DFT results

At the DFT (r2SCAN) level, hexagonal Sr₂ZnCuAs₂ (P6̄m2, No. 187) shows a crystallographic density Dx of 5.418 g/cc, a mean nearest-neighbour distance of 2.700 angstrom, an a-axis length of 4.214 angstrom, a c lattice constant of 9.050 angstrom and a mean bond length between the Zn site and its 3 nearest neighbours of 2.433 angstrom.
At the DFT (r2SCAN) level, tetragonal Mo₅Ru₃ (P4/mmm, No. 123) shows a crystallographic density Dx of 10.79 g/cc, a mean nearest-neighbour distance of 2.652 angstrom, an a-axis length of 3.132 angstrom, a c lattice constant of 12.29 angstrom and an average distance from the Mo site to the atoms in its nearest-neighbour shell of 2.848 angstrom.
At the DFT (r2SCAN) level, tetragonal ordered CdTe₀.₅S₀.₅ (P4̄m2, No. 115) shows a crystallographic density Dx of 5.316 g/cc, a mean nearest-neighbour distance of 2.643 angstrom, a mean interatomic distance between tellurium and its 4 nearest neighbouring atoms of 2.802 angstrom and a mean interatomic distance between sulfur and its 4 nearest neighbouring atoms of 2.590 angstrom.
According to DFT (r2SCAN), orthorhombic Ti₃Mg₅ (Pmmm, No. 47) has a crystallographic density Dx of 2.740 g/cc, a mean nearest-neighbour distance of 2.918 angstrom, an a-axis length of 4.066 angstrom, a lattice parameter b of 4.610 angstrom, a c lattice constant of 8.571 angstrom and a mean bond length between the Mg site and its 12 nearest neighbours of 3.068 angstrom.
According to DFT (PBEsol), rhombohedral RbNbO₃ (R3m, No. 160) has a crystallographic density Dx of 5.606 g/cc, a mean nearest-neighbour distance of 2.073 angstrom, an a-axis length of 5.739 angstrom, a c lattice constant of 7.053 angstrom and a mean bond length between the Rb site and its 12 nearest neighbours of 2.874 angstrom.
According to DFT (r2SCAN), CuZrSe2 (P-3m1) has a crystallographic density Dx of 6.765 g/cc, a mean nearest-neighbour distance of 2.648 angstrom, an a-axis length of 3.766 angstrom, a c lattice constant of 6.248 angstrom and a mean bond length between the Cu site and its 6 nearest neighbours of 2.618 angstrom.
According to DFT (r2SCAN), orthorhombic W₂NiPt (Pmmm, No. 47) has a crystallographic density Dx of 18.07 g/cc, a mean nearest-neighbour distance of 2.607 angstrom, an a-axis length of 2.680 angstrom, a lattice parameter b of 3.984 angstrom, a c lattice constant of 5.349 angstrom and a mean bond length between the Ni site and its 12 nearest neighbours of 2.703 angstrom.
At the DFT (PBEsol) level, rhombohedral K₂RbScI₆ (R3, No. 146) shows a crystallographic density Dx of 3.541 g/cc, a mean nearest-neighbour distance of 3.060 angstrom, an a-axis length of 8.516 angstrom, a c lattice constant of 21.73 angstrom and a mean bond length between the Sc site and its 6 nearest neighbours of 2.877 angstrom.
According to DFT (r2SCAN), AuCuGa4 (P4/mmm) has a crystallographic density Dx of 8.626 g/cc, a mean nearest-neighbour distance of 2.515 angstrom, an a-axis length of 4.125 angstrom, a c lattice constant of 6.102 angstrom and a mean bond length between the Au site and its 8 nearest neighbours of 2.647 angstrom.
According to DFT (r2SCAN), rhombohedral ordered InP₀.₄Sb₀.₆ (R3m, No. 160) has a crystallographic density Dx of 5.312 g/cc, a mean nearest-neighbour distance of 2.670 angstrom, an a-axis length of 4.452 angstrom, a c lattice constant of 54.71 angstrom and a mean bond length between the In site and its 4 nearest neighbours of 2.732 angstrom.
At the DFT (r2SCAN) level, tetragonal AgGaSiSe₄ (I4̄, No. 82) shows a crystallographic density Dx of 4.984 g/cc, a mean nearest-neighbour distance of 2.364 angstrom, an a-axis length of 5.811 angstrom, a c lattice constant of 10.29 angstrom and a mean bond length between the Ga site and its 4 nearest neighbours of 2.432 angstrom. As measured, AgGaSiSe4 (orthorhombic) has a density of 5.003 g/cm³ (180 K, calculated from X-ray cell).
According to DFT (r2SCAN), SrCd2O3 (Cmmm) has a crystallographic density Dx of 6.182 g/cc, a mean nearest-neighbour distance of 2.236 angstrom, an a-axis length of 4.476 angstrom, a lattice parameter b of 12.66 angstrom, a c lattice constant of 3.417 angstrom and a mean bond length between the Cd site and its 4 nearest neighbours of 2.201 angstrom.
At the DFT (r2SCAN) level, ScNbO4 (C2/c) shows a crystallographic density Dx of 5.094 g/cc, a mean nearest-neighbour distance of 1.928 angstrom, an a-axis length of 6.864 angstrom, a lattice parameter b of 10.55 angstrom, a c lattice constant of 4.955 angstrom and a β (conventional cell) of 132.8 degrees.
At the DFT (r2SCAN) level, GeTi2SiSb2 (P-4m2) shows a crystallographic density Dx of 6.635 g/cc, a mean nearest-neighbour distance of 2.712 angstrom, an a-axis length of 3.661 angstrom, a c lattice constant of 8.215 angstrom and a mean bond length between the Ti site and its 9 nearest neighbours of 2.805 angstrom.
At the DFT (r2SCAN) level, Mg4TaVAs6 (Cm) shows a crystallographic density Dx of 4.191 g/cc, a mean nearest-neighbour distance of 2.455 angstrom, an a-axis length of 7.321 angstrom, a lattice parameter b of 12.44 angstrom, a c lattice constant of 6.773 angstrom and a β (conventional cell) of 90.11 degrees.
According to DFT (r2SCAN), orthorhombic W₃Cu (Immm, No. 71) has a crystallographic density Dx of 16.97 g/cc, a mean nearest-neighbour distance of 2.657 angstrom, an a-axis length of 3.252 angstrom, a lattice parameter b of 4.345 angstrom, a c lattice constant of 8.519 angstrom and a mean bond length between the Cu site and its 14 nearest neighbours of 2.876 angstrom.
According to DFT (r2SCAN), cubic TiCrNiAl (F4̄3m, No. 216) (uniaxial [001] strain of -2.4%) has a crystallographic density Dx of 5.530 g/cc, a mean nearest-neighbour distance of 2.626 angstrom, a minimum first-shell coordination distance d_min of Ni of 2.626 angstrom, a longest Ni–neighbour distance in the first coordination sphere of 2.626 angstrom and a mean transverse normal strain of 0.963 %.
According to DFT (r2SCAN), rhombohedral Ba₂AgN (R3m, No. 160) has a crystallographic density Dx of 5.688 g/cc, a mean nearest-neighbour distance of 2.947 angstrom, an a-axis length of 4.035 angstrom, a c lattice constant of 24.63 angstrom and a mean bond length between the N site and its 6 nearest neighbours of 2.767 angstrom.
According to DFT (r2SCAN), tetragonal BaZn₄Si₃ (P4/mmm, No. 123) has a crystallographic density Dx of 5.300 g/cc, a mean nearest-neighbour distance of 2.637 angstrom, an a-axis length of 4.427 angstrom, a c lattice constant of 7.723 angstrom and a mean bond length between the Ba site and its 16 nearest neighbours of 3.357 angstrom.
At the DFT (r2SCAN) level, rhombohedral LaZn (R3̄m, No. 166) shows a crystallographic density Dx of 6.433 g/cc, a mean nearest-neighbour distance of 3.246 angstrom and a mean interatomic distance between zinc and its 8 nearest neighbouring atoms of 3.248 angstrom.
At the DFT (r2SCAN) level, tetragonal C₃Si₇ (I4̄m2, No. 119) shows a crystallographic density Dx of 2.625 g/cc, a mean nearest-neighbour distance of 2.090 angstrom, an a-axis length of 3.419 angstrom, a c lattice constant of 25.18 angstrom and a mean bond length between the C site and its 4 nearest neighbours of 1.920 angstrom.
At the DFT (r2SCAN) level, hexagonal CuSnAs (P6₃mc, No. 186) shows a crystallographic density Dx of 6.390 g/cc, a mean nearest-neighbour distance of 2.500 angstrom, an a-axis length of 3.973 angstrom, a c lattice constant of 9.777 angstrom and a mean bond length between the Sn site and its 7 nearest neighbours of 2.876 angstrom.
According to DFT (r2SCAN), CuGePO (R3m) has a crystallographic density Dx of 4.834 g/cc, a mean nearest-neighbour distance of 1.962 angstrom, an a-axis length of 3.564 angstrom, a c lattice constant of 17.16 angstrom and a mean bond length between the O site and its 4 nearest neighbours of 2.085 angstrom.
At the DFT (r2SCAN) level, orthorhombic PtNiGe₂ (Pmc2₁, No. 26) shows a crystallographic density Dx of 11.15 g/cc, a mean nearest-neighbour distance of 2.397 angstrom, an a-axis length of 3.570 angstrom, a lattice parameter b of 6.026 angstrom, a c lattice constant of 5.523 angstrom and a mean bond length between the Pt site and its 10 nearest neighbours of 2.709 angstrom.